DFT-HSE06 gives YScInN3 [P3m1] (-2.25% biaxial strain in the (10-10) plane, other dimensions held) a calculated band gap of 2.14 eV.

DFT-r2SCAN predicts that Co$_{2}$ZrGe$_{2}$ [I4/mmm, No. 139] (-1.6% biaxial strain in the (110) plane) has a density of states N(E) averaged over approximately E$_{F}$ ± 0.2 eV of 0.546 states/eV per atom, an energy difference ΔE with respect to the unstrained lattice of 8.332 meV/atom and an average in-plane stress (σ$_{xx}$ + σ$_{yy}$)/2 (tensile > 0) of -5.981 GPa.

SevenNet-l3i5 (machine-learned potential) gives In$_{6}$N$_{3}$S$_{2}$O [C2/m, No. 12] a V/N of 16.6 Å^3/atom.

DFT-HSE06 gives Al$_{2}$Se$_{2}$Te [I4$_{1}$md, No. 109] a calculated smallest valence-to-conduction band gap at the same k-point of 3.455 eV.

PET-OMAD-S (machine-learned potential) predicts that Pb$_{2}$MgSe$_{3}$ [P$\bar{3}$m1, No. 164] (remark: without LO-TO splitting) has an ω$_{max}$(Γ) of 226 cm⁻¹.

DFT-PBEsol predicts that IrPt3Rh4 [R-3m] has a S-wave velocity of the polycrystalline material of 2.859 km/s and a θ$_{D}$^el of 393.1 K.

DFT (LDA) gives MgSnCu4 [F-43m] a V/N of 13.6 Å^3/atom.

DFT-HSE06 gives Li$_{2}$Ge [Cmcm, No. 63] a density of states N(E) averaged over approximately E$_{F}$ ± 0.2 eV of 0.189 states/eV per atom, a Voigt–Reuss–Hill shear modulus of 23.07 GPa, a VRH Young's modulus of 57.60 GPa, a Poisson's ratio from the Hill-averaged bulk and shear moduli of 0.248, an aggregate compressional wave velocity V$_{P}$ of 4.712 km/s and a S-wave velocity of the polycrystalline material of 2.727 km/s.

DFT-r2SCAN gives CaAl$_{2}$La [Fm$\bar{3}$m, No. 225] a V/N of 26.7 Å^3/atom.

DFT-PBEsol predicts that Fe6IrRh2Au3 [C2/m] has a K$_{0}$ of 201 GPa.

PET-OMat-S (machine-learned potential) predicts that VCoSi [F$\bar{4}$3m, No. 216] (+1.6% biaxial strain in the (001) plane) has a lowest Γ-point phonon frequency excluding acoustic modes (imaginary reported as negative) of 278.9 cm⁻¹, a mean κ$_{lat}$ (T = 300 K) of 40.48 W/(m K), a κ$_{L}$ perpendicular to c at 300 K of 39.65 W/(m K), a c-axis component of the lattice thermal conductivity tensor at 300 K of 42.13 W/(m K) and a mean κ$_{lat}$ of the monoisotopic crystal at T = 300 K of 40.94 W/(m K).

rVV10 gives Au2BrI [P-421m] a lowest Γ-point phonon frequency excluding acoustic modes (imaginary reported as negative) of 20.79 cm⁻¹.